DFT results

Compound & Case & Theory & Remark & Result \\
\hline
second intermediate in Si–O bond cleavage of Si(OSiH$_3$)F$_2$-OSiH$_3$ (SiO$_2$ cluster model) by HCl in water & 3 further explicit waters, etchant at 1 mol/L, its parts already together, associative path; at this point: adduct & ωB97M-V/SMD//B3LYP-D4 & - & Wiberg bond order between the central Si and the leaving O 0.41; intrinsic atomic orbital (IAO) charge on the Si center 1.80 e; IAO charge on the leaving O -0.84 e; new-bond Si–Cl Wiberg index 0.64 \\
amorphous phase of In-Ga-Zn-O with 2:1:3 cation stoichiometry & O atom (bonded to 1 In, 1 Ga and 2 Zn at 1.97 to 2.17 Å), defect-free quenched configuration #1 & r2SCAN & such values missed their lab check; a learned potential made the glass & ¹⁷O quadrupole coupling C_Q (eQV_zz/h) -3.14 MHz; asymmetry parameter of the nuclear quadrupole interaction 0.62 \\
the reaction CH* → C* + H* on Al/Co-terminated CoAl(110) & - & optB88-vdW//rev-vdW-DF2 & not checked against measurements & reaction energy relative to isolated adsorbed species, without coadsorbate interactions 0.08 eV \\
amorphous InGaZnO4 (cooled at 3 K/ps) & O atom (bonded to 1 In, 1 Ga and 1 Zn at 1.91 to 2.13 Å), defect-free, quenched sample 2 & r2SCAN with semicore states & such values missed their lab check; a learned potential made the glass; the sign means little, as η is near 1 & ¹⁷O quadrupole coupling C_Q (eQV_zz/h) -2.92 MHz \\
Si(100)-(2×1) with every dimer capped by one NH$_2$ and one H, the NH$_2$ groups aligned on one side of the row & In atom (bonded to 3 C, and to N of the surface) of intact adsorbed InMe3, adsorbed at a surface density of 0.85 × 10¹⁴ per cm² & HSE06 ΔSCF on r2SCAN+rVV10 geometries & not checked against measurements & ΔCEBE(In 3d5/2) relative to In bonded to 3 C in gas-phase InMe3 -2.67 eV \\
hydroxylated (101) face of α-cristobalite SiO$_2$ with 4.9 OH nm⁻² present as single silanols & band of the torsion of OH bonded to Si (mixed with the bend of HfH bonded to five C, N and O; the lower in wavenumber of 2 such; one mode per cell) at the reacting site after the step O-Hf(C5H5)(NMe2)2* → O-HfH(C5H5)(NMe2)* + MeN=CH2 (earlier: HfCp(NMe2)3 binds at O-H and loses NMe2 as HNMe2), supercell cross-section 1.6 nm² & r2SCAN+rVV10 & not checked against measurements; the product may have lower forms; less sure, as it couples to atoms that were held & infrared intensity per cell for polarization perpendicular to the surface 15 km/mol \\
a shorted capacitor of polar (Pca21) HfO2 (111) between Mo-ended MoN(0001) electrodes & 6 cation planes thick, NiAs-type MoN strained to fit the film, abrupt single-domain model, polarization counted from cubic fluorite & HSE06 band edges on the r2SCAN+rVV10 line-up & this method missed its lab check; the electrode is strained by up to 5.9% & n-type Schottky barrier with polarisation pointing away from the interface 2.10 eV; n-type SBH (polarization into the interface) 2.00 eV; hole barrier Φ$_h$ at the interface with negative bound polarization charge 4.02 eV; hole barrier height for polarization directed toward the interface 4.11 eV \\
Ge(100)-(2×1), with one H on each dimer atom & GeH4 adsorbed, 1.28 nm² cell & r2SCAN+rVV10 & - & minimum Ge(molecule)–H(surface) distance 3.06 Å \\
bimolecular gas-phase exchange NbCl$_5$ + SiH$_2$Cl$_2$ → NbHCl$_4$ + SiHCl$_3$ & - & transition-state theory with Eckart tunneling on ωB97M-V//ωB97X-D3(BJ) & not checked against measurements & log₁₀[k$_∞$(100 °C)/(cm³ molec⁻¹ s⁻¹)] -24.3; log₁₀[k$_∞$(200 °C)/(cm³ molec⁻¹ s⁻¹)] -22.3; log₁₀[k$_∞$(300 °C)/(cm³ molec⁻¹ s⁻¹)] -21.0; log₁₀[k$_∞$(400 °C)/(cm³ molec⁻¹ s⁻¹)] -20.1 \\
CH$_3$NHCH(ads) → CH$_3$NHC(ads) + H(ads) on the Cu(111) surface & - & r2SCAN+rVV10//rev-vdW-DF2 & the same calculation in rev-vdW-DF2 missed its lab check & forward activation barrier from the adsorbed reactant 0.65 eV \\
hafnon (HfSiO$_4$) & Bi$_{Hf}$, lowest formation energy configuration for each q & DD-r2SCAN & not checked against measurements & lowest of the three principal elastic dipole components, charge +1, Fermi level pinned to the VBM (positive = lattice dilation) 0.5 eV; intermediate principal component of the defect elastic dipole in charge state +1, Fermi energy at the valence-band maximum, positive for a defect that expands the host 0.5 eV; elastic dipole tensor, max. principal value (q = +1, E$_F$ at VBM, > 0 for expansion) 3.5 eV \\
Cu$_2$O(100) with 5.6 bridging OH/nm² (model of native copper oxide) & bis(ethylcyclopentadienyl)ruthenium adsorbed on a full inhibitor layer of bis(dimethylamino)dimethylsilane (bound by SiMe2(NMe2)2 + H* → SiC4H12N* + C2H7N; 1.4 per nm²), less one molecule per cell,, simulation cell cross-section 1.43 nm² & r2SCAN+rVV10 & not checked against measurements & molecular adsorption energy (negative if bound) -1.28 eV \\